DFT results

formula, symmetry, case, theory, remark, site spin magnetisation (Voronoi-cell integration) [electrons]
monoclinic hafnium dioxide, "P2_1/c, No. 14", "N at an interstitial site, charge +2, spin 1/2, about C1 symmetry, nucleus: Hf with 7 O at 2.06 to 2.27 Å and 1 N at 2.40 Å, 2.4 Å from the atom with the most spin", PBEsol on HSE06 geometries, -, -0.006
diamond cubic Si, Fd-3m, "Pt on Si's site next to interstitial O, charge +1, spin 1/2, about Cs symmetry, nucleus: Si with 3 Si at 2.36 to 2.39 Å and 1 Pt at 2.37 Å, 2.37 Å from the atom with the most spin, mean of 2 alike", DD-PBE0 on HSE06 geometries, probably depends on the cell's size, 0.068
4H-carborundum, -, "N at an interstitial site adjacent to C-site N, 4H polytype, charge +1, spin 1/2, on the quasi-cubic site of C, about Cs symmetry, nucleus: C with 4 Si at 1.86 to 1.89 Å, 2.83 Å from the atom with the most spin, mean of 2 alike", r2SCAN on HSE06 geometries, -, 0.025